wurtzite gallium(III) nitride in P63mc, nitrogen vacancy next to a manganese dopant on a gallium site, charge 0, spin 5/2, about Cs symmetry, nucleus: Ga with 4 N at 1.92 to 1.97 Å, 3.25 Å from the atom with the most spin, mean of 2 alike by DD-PBE0 on HSE06 geometries → e²qQ/h for ⁶⁹Ga -8.46 MHz, integrated spin magnetization in the atom's Voronoi volume 0.007 electrons
beta-Ga2O3 in C2/m, Be on Ga's site next to C on O's site, charge 0, spin 1/2, on the Ga site with 4 O at a mean 1.84 Å and the O site with 3 Ga at a mean 1.87 Å, about C1 symmetry, nucleus: Ga with 3 O at 1.83 to 1.89 Å and 1 C at 1.96 Å, 1.96 Å from the atom with the most spin by r2SCAN on HSE06 geometries (remark: this charge is never the stable one) → e²qQ/h for ⁶⁹Ga -39.3 MHz, integrated spin magnetization in the atom's Voronoi volume 0.013 electrons
IGZO in P2/m, vanadium dopant on a gallium site, Ga and Zn ordered in rows, charge 0, spin 1, about Cs symmetry, nucleus: Ga with 5 O at 1.87 to 2.15 Å, 3.09 Å from the atom with the most spin by HSE06 → e²qQ/h for ⁶⁹Ga 8.17 MHz, EFG asymmetry (Vxx − Vyy)/Vzz 0.23, integrated spin magnetization in the atom's Voronoi volume 0.006 electrons, PAW-sphere s spin population of the atom 0.005 electrons, integrated p spin density inside the atomic PAW sphere 0.002 electrons